Task: estimate the r2SCAN shifted to the HSE06 gap result for AgHfSi2O7 (space group C2).
Answer: n_∞ 2.01, electronic dielectric constant 4.05, 589 nm refractive index 2.62, long-wavelength birefringence 0.301, optical birefringence at 589 nm 0.781 and photon energy hν at the 1 per micron onset of direct absorption 2.18 eV

Q: What does r2SCAN shifted to the HSE06 gap give for Na2ZnGeO4 (space group Pc)?
A: The n_∞ is 1.66, the electronic dielectric constant is 2.75, the 589 nm refractive index is 1.68, the long-wavelength birefringence is 0.008, the optical birefringence at 589 nm is 0.009 and the Abbe number (ν_d) is 37.

Q: What does r2SCAN+U shifted to the HSE06 gap give for Co2MnPaO6 (cobalt manganese protactinium oxide) (space group P1)?
A: The n_∞ is 2.19, the electronic dielectric constant is 4.78, the 589 nm refractive index is 2.28, the long-wavelength birefringence is 0.151, the optical birefringence at 589 nm is 0.188 and the Abbe number (ν_d) is 15.

Task: estimate the r2SCAN+rVV10 shifted to the HSE06 gap result for K2CeTbTe4 (potassium cerium terbium telluride) (space group P2/m).
Answer: n_∞ 2.36, electronic dielectric constant 5.56, 589 nm refractive index 2.54, long-wavelength birefringence 0.149, optical birefringence at 589 nm 0.224 and photon energy hν at the 1 per micron onset of direct absorption 3.05 eV

Task: estimate the r2SCAN+rVV10 shifted to the HSE06 gap result for SrPuBr6 (strontium plutonium bromide) (space group R-3).
Answer: n_∞ 1.95, electronic dielectric constant 3.81, 589 nm refractive index 2.19, long-wavelength birefringence 0.044, optical birefringence at 589 nm 0.222 and photon energy hν at the 1 per micron onset of direct absorption 2.11 eV

As measured, SrSO4 (celestite, Pnma) has a refractive index of 1.63 (at 589 nm) and a size of the birefringence of 0.009 (single crystal, at 589 nm).
Task: estimate the r2SCAN shifted to the HSE06 gap result for SrSO4 (space group I4_1/a).
Answer: n_∞ 1.66, electronic dielectric constant 2.74, 589 nm refractive index 1.67, long-wavelength birefringence 0.010, optical birefringence at 589 nm 0.010 and Abbe number (ν_d) 83

Task: estimate the r2SCAN shifted to the HSE06 gap result for CsNa2CuO2 (cesium sodium copper oxide) (space group I4/mmm).
Answer: n_∞ 1.86, electronic dielectric constant 3.46, 589 nm refractive index 1.92, long-wavelength birefringence 0.007, optical birefringence at 589 nm 0.006 and Abbe number (ν_d) 21

Q: What does r2SCAN shifted to the HSE06 gap give for AcB3O6 (space group Ibam)?
A: The n_∞ is 1.69, the electronic dielectric constant is 2.86, the 589 nm refractive index is 1.71, the long-wavelength birefringence is 0.042, the optical birefringence at 589 nm is 0.043 and the Abbe number (ν_d) is 76.

Q: What does r2SCAN+rVV10 shifted to the HSE06 gap give for Ag8GeTe6 (space group Pmn2_1)?
A: The n_∞ is 3.31, the electronic dielectric constant is 10.9, the 589 nm refractive index is 3.84, the long-wavelength birefringence is 0.085, the optical birefringence at 589 nm is 0.044 and the photon energy hν at the 1 per micron onset of direct absorption is 1.15 eV.

Q: What does r2SCAN shifted to the HSE06 gap give for KLiYF5 (space group P21/c)?
A: The n_∞ is 1.45, the electronic dielectric constant is 2.11, the 589 nm refractive index is 1.46, the long-wavelength birefringence is 0.003, the optical birefringence at 589 nm is 0.003 and the Abbe number (ν_d) is 100.

Q: What does r2SCAN+U shifted to the HSE06 gap give for Sr2FeNbO6 (space group Fm-3m)?
A: The n_∞ is 2.15, the electronic dielectric constant is 4.62, the 589 nm refractive index is 2.23, the Abbe number (ν_d) is 20, the photon energy hν at the 1 per micron onset of direct absorption is 3.61 eV and the theoretical optical absorption onset relative to E_g is 0.10 eV.

Task: estimate the r2SCAN+rVV10 shifted to the HSE06 gap result for AgBiO2 (silver bismuth oxide) (space group P2_1/m).
Answer: n_∞ 2.40, electronic dielectric constant 5.77, 589 nm refractive index 2.56, long-wavelength birefringence 0.156, optical birefringence at 589 nm 0.216 and photon energy hν at the 1 per micron onset of direct absorption 2.88 eV

Task: estimate the r2SCAN+rVV10 shifted to the HSE06 gap result for Rb2PbZn2S4 (rubidium lead zinc sulfide) (space group C2/m).
Answer: n_∞ 2.31, electronic dielectric constant 5.34, 589 nm refractive index 2.45, long-wavelength birefringence 0.102, optical birefringence at 589 nm 0.124 and photon energy hν at the 1 per micron onset of direct absorption 3.10 eV

Q: What does r2SCAN shifted to the HSE06 gap give for Na4PuMo4O16 (sodium plutonium molybdenum oxide) (space group I4_1/a)?
A: The n_∞ is 1.90, the electronic dielectric constant is 3.62, the 589 nm refractive index is 1.95, the long-wavelength birefringence is 0.009, the optical birefringence at 589 nm is 0.009 and the Abbe number (ν_d) is 28.

Q: What does r2SCAN+rVV10 shifted to the HSE06 gap give for FrRb2Br3 (francium rubidium bromide) (space group P-3m1)?
A: The n_∞ is 1.62, the electronic dielectric constant is 2.64, the 589 nm refractive index is 1.65, the long-wavelength birefringence is 0.003, the optical birefringence at 589 nm is 0.004 and the Abbe number (ν_d) is 38.

Q: What does r2SCAN+rVV10 shifted to the HSE06 gap give for LiAg2Br2Cl (space group Cmc2_1)?
A: The n_∞ is 1.85, the electronic dielectric constant is 3.42, the 589 nm refractive index is 1.90, the long-wavelength birefringence is 0.011, the optical birefringence at 589 nm is 0.014 and the Abbe number (ν_d) is 24.